Formula & Theory & Nearest Ru neighbor distance at the minimum-energy binding site [Å] & Perpendicular height over the clean surface's highest atom, in the most favorable site [Å] & Bader charge at the preferred adsorption site [e] & Absolute Hirshfeld spin moment of the adatom at its most stable site [μ_B] \\
\hline
a single Rh adatom on Ru(10-10) & DFT-PBEsol & 2.54 & 1.48 & -0.16 & 0.00 \\